Simulation summary

HISS run on O vacancy close to the Si(111)/SiO2 interface, interface 2, depth 5.6 Å into a-SiO2, 2 silicon neighbors (remark: one site in one model; shallow levels aren't counted) finished: stable charge across the gap of Si = 0.00 e
HSE06-D3(BJ)//r²SCAN+rVV10 run on 4H-SiC(000-1) with bilayer-height steps and H termination away from the reaction site, reaction PH3(g) → PH2* + H* (dissociative adsorption; PH2 goes to the Si atom and H to the C atom) at an atom of a step's edge and the lower terrace's nearest (bare Si and bare C), 2.62 nm² supercell (remark: r2SCAN+rVV10 missed its lab check on barriers) finished: activation barrier (from the adsorbed state) = 0.21 eV, transition-state energy (relative to the separated reactants) = -1.46 eV, reverse barrier = 2.53 eV
HSE06-D3(BJ)//r²SCAN+rVV10 with a ωB97M-V cluster correction run on otherwise hydrogen-terminated Si(001) 2x1 surface with rebonded SB-type steps, reaction CH3* + H* → CH4(g) (recombinative desorption) at two neighbouring rebonded atoms at a step's foot (Ge-CH3 and Ge-H), 4.73 nm² supercell (remark: r2SCAN+rVV10 missed its lab check on barriers; a state with two lone dangling bonds may have a lower, spin-polarized form) finished: activation barrier = 2.83 eV
ωB97X-D3(BJ) run on gaseous Ir(dmae)2⁺, singlet, cation of: bis(2-dimethylaminoethoxo)iridium finished: zero-point energy = 8.080 eV